Simulation summary

orthorhombic FeCo$_{2}$B [Pnma], osmium dissolved at low concentration / r2SCAN meta-GGA / E$_{sol}$(Os): 0.28 eV / E$_{sol}$(Os) at the solubility limit: 0.28 eV / ΔV per Os atom: 3.4 Å3